Calculated properties

At the rev-vdW-DF2//r2SCAN+rVV10 level, the reaction GaMe3 → GaMe2* + Me* (GaMe3 = trimethylgallium) at a full inhibitor layer of aniline (bound by aniline → C6H6N* + ½ H2; 2.6 per nm²) on clean Mo(110) surface (1.54 nm² cell) (remark: not checked against measurements; an unconfirmed saddle; its electronic state is in doubt; the inhibitors move aside, over an unknown barrier) shows a transition-state energy (relative to the separated reactants) of 1.55 eV and an activation barrier (from the adsorbed state) of 2.15 eV. According to r2SCAN+rVV10, the reaction Hf(NMe2)4 → C8H23HfN4* + H* (by C-H scission; Hf(NMe2)4 = tetrakis(dimethylamido)hafnium) at a full inhibitor layer of 1,3-dimethylimidazol-2-ylidene (bound by IMe → C5H7N2* + ½ H2; 3.4 per nm²), less one molecule per cell, on clean W(110) surface (1.48 nm² cell) (remark: not checked against measurements) has a transition-state energy (relative to the separated reactants) of -0.35 eV, an activation barrier (from the adsorbed state) of 0.68 eV, a shift of the transition-state energy by the inhibitor (inhibited less uninhibited surface, each at its best site) of 3.27 eV and a reaction energy (from the separated reactants to the adsorbed products) of -1.42 eV. At the optB88-vdW//r2SCAN+rVV10 level, the reaction O-[C5H13O2Si]* + Hf(NEtMe)4 → O-Hf(NEtMe)3* + [C5H13O2Si]NEtMe (Hf(NEtMe)4 = tetrakis(ethylmethylamido)hafnium) at a full inhibitor layer of trimethoxy(propyl)silane (bound by Si(nPr)(OMe)3 + H* → SiC5H13O2* + CH4O; 2.8 per nm²), less one molecule per cell, on a-SiO$_{2}$ with an OH site density of 4.1 sites/nm² (1.45 nm² cell) (remark: not checked against measurements; one patch of a glass that a learned potential made; the slab has a lower form) shows a transition-state energy (relative to the separated reactants) of 0.80 eV, a reaction energy (from the separated reactants to the adsorbed products) of 0.21 eV and a reaction energy (from the separated reactants to the separated products) of -0.53 eV. At the r2SCAN+rVV10 level, the reaction Hf(NMe2)4 → C8H23HfN4* + H* (by C-H scission; Hf(NMe2)4 = tetrakis(dimethylamido)hafnium) at a full inhibitor layer of pivalic acid (bound by tBuCOOH → C5H9O2* + ½ H2; 3.8 per nm²) on clean Ru(0001) surface (1.57 nm² cell) (remark: not checked against measurements) shows a transition-state energy (relative to the separated reactants) of 0.76 eV, an activation barrier (from the adsorbed state) of 1.44 eV, a shift of the transition-state energy by the inhibitor (inhibited less uninhibited surface, each at its best site) of 4.33 eV and a reaction energy (from the separated reactants to the adsorbed products) of 0.28 eV.